DFT results

With DFT (r2SCAN), we obtain for substitutional Al on the La site next to substitutional Si on the La site in A-type lanthanum oxide (charge state -1, C1 symmetry) (remark: the structure may be metastable in r2SCAN) a mean distance from Si to 2 O neighbours (for the defect's Si) of 1.714 Å, a mean distance from Al to 4 O neighbours (for the defect's Al) of 1.793 Å and a net spin moment of 0 μB.
With r2SCAN molecular dynamics, we obtain for one impact of a neutral 50 eV Ar atom on Si(100)-(2×1), with one Br on each dimer atom (incident at 30° from the normal, on a line that passes 1.73 Å from Br 2.1 Å above the top and 1.54 Å from Si 1.2 Å below the top, slab at 0 K, depths below the host's highest atom, negative above it) (remark: one trajectory, not a mean) a distance from the projectile to its nearest atom (at 0.8 fs) of 3.88 Å, a distance from the projectile to its nearest atom (at 5 fs) of 3.36 Å, a distance from the projectile to its nearest atom (at 9.2 fs) of 2.85 Å, a distance from the projectile to its nearest atom (at 13.4 fs) of 2.37 Å, a distance from the projectile to its nearest atom (at 17.8 fs) of 2.00 Å and a distance from the projectile to its nearest atom (at 22.6 fs) of 1.86 Å.